Calculated properties

Formula; Symmetry; System; Functional; Remark; Full width at half maximum of the emission band at 0 K for electron capture at charge +4 [eV]
monoclinic HfO2; P21/c; As on O's site, on the O site with 4 Hf neighbours at a mean 2.20 Å, net spin 1 μB at charge +4 and 0 μB at charge +3; HSE06 hybrid DFT; "it has rearranged away from the named sites; one charge is never the lowest (negative U); an unsure charge correction; such values missed their lab check"; 0.49